According to rVV10, Hg3S2Te (C2) has a calculated E_g^dir of 0.568 eV.

According to HSEsol, GaN2Y (P3m1) (in the InGaN2 lattice) has a calculated E_g^dir of 2.750 eV.

At the RPBE level, O6SnSr2Ti (P4mm) (+2.25% biaxial strain in (001), no Poisson relaxation) shows a calculated E_g^dir of 3.170 eV.

At the HSE06@PBE level, Al2PAs (R3m) (+2.4% shear strain between [0001] and [1-100]) shows a calculated E_g^dir of 2.857 eV.

According to HSE06@PBE, ordered GeS0.25Se0.75 (Pmc2_1) (uniaxial [100] strain of -3%) has a calculated E_g^dir of 1.360 eV.

At the B3LYP level, ordered AlP0.25Sb0.5As0.25 (Pmm2) (8 GPa) shows a calculated E_g^dir of 1.871 eV.

At the PBE0 level, ScInN2 (R-3m) (at 12 GPa) shows a calculated E_g^dir of 4.987 eV.

At the SCAN level, AlGa2P3 (P3m1) (uniaxial [0001] strain of -1%) shows a calculated E_g^dir of 2.267 eV.

At the AM05 level, Sc2GaN3 (I4/mmm) (-2.4% uniaxial strain along [001]) shows a calculated E_g^dir of 0.396 eV.

According to HSE06@PBE, γ-AsLi3O4 has a calculated E_g^dir of 6.032 eV.

At the HSE06 level, reidite (O4SiZr) (I4_1/a) shows a calculated E_g^dir of 6.177 eV.

At the PBE level, TlSe-type InTe2Tl (I4/mcm) ((110) plane strained biaxially by -1%) (remark: doubtful: the gap is so narrow that the bands may be crossed or inverted) shows a calculated E_g^dir of 0.249 eV.

At the PBEsol+U level, GeO6TiZn2 (R3) shows a calculated E_g^dir of 2.964 eV.

At the r²SCAN level, argutite (GeO2) shows a calculated E_g^dir of 2.180 eV. Experimentally, it has a band gap of 4.68 eV (rutile).

At the HSE06@PBE level, a two-dimensional crystal of ordered W0.5Mo0.5S2 shows a calculated E_g^dir of 2.416 eV.

According to HSE06, ordered Hf0.5Zr0.5SiO4 (I-4m2) has a calculated E_g^dir of 6.854 eV.

According to r²SCAN, β-N4Si3 (P6_3/m) (16 GPa) has a calculated E_g^dir of 5.429 eV. When N4Si3 (γ, spinel, Fd-3m) at ambient pressure is measured, the band gap is 5.05 eV (direct).

According to HSE06, CdO2Sn (P4mm) has a calculated E_g^dir of 1.605 eV.

At the HSE06@PBE level, ordered In0.25Ga0.75Se0.75S0.25 (P3m1) (2 GPa) shows a calculated E_g^dir of 1.433 eV.

According to rVV10, Mg3Zn2CdO6 (Pm) has a calculated E_g^dir of 1.116 eV.

At the r²SCAN level, rutile O2Ti (P4_2/mnm) shows a calculated E_g^dir of 2.237 eV. In experiments on it, the smallest direct gap is 3.2 eV (rutile).

According to SCAN, beta-Zn2V2O7 (C2/m) has a calculated E_g^dir of 2.741 eV.

At the rSCAN level, gamma-N5P3 ((001) plane strained biaxially by -1.2%) shows a calculated E_g^dir of 3.945 eV.

At the mBJ level, HfWO5 (Pm) (+3.6% shear strain between [010] and [001]) shows a calculated E_g^dir of 2.323 eV.